bare tetragonal W2N(001), of the β-Mo2N type, ordered monolayer of the amine C12H27N (R-NH2 → RNH2*, R = dodecyl), 5.46 molecules per nm², 1 per cell; r2SCAN+rVV10 on rev-vdW-DF2 geometries (remark: not checked against measurements); substrate workfunction (WF) before SAM deposition 3.92 eV
adsorbate-free Pt(111) surface, ordered monolayer of the thiol C6H5F9S (R-SH → RS* + ½ H2, R = 1H,1H,2H,2H-perfluorohexyl), 3 molecules per nm², 1 per cell; optB88-vdW on rev-vdW-DF2 geometries (remark: not checked against measurements; noisy by about 0.05 eV); substrate workfunction (WF) before SAM deposition 6.00 eV